Simulation summary

Q: What does r²SCAN + spin-orbit coupling give for Sn₂Zr (Fddd) (relaxed using the r2SCAN functional, a the shortest axis and c the longest)?
A: The ρ₀λ product along a (constant mean free path approximation) is 16.2 ×10⁻¹⁶ Ω m², the ρλ along the b axis at constant λ is 19.1 ×10⁻¹⁶ Ω m², the c-axis ρ₀λ figure of merit in the constant-mean-free-path approximation is 19.8 ×10⁻¹⁶ Ω m² and the ρλ product (constant mean free path, from the direction-averaged conductivity) is 18.2 ×10⁻¹⁶ Ω m².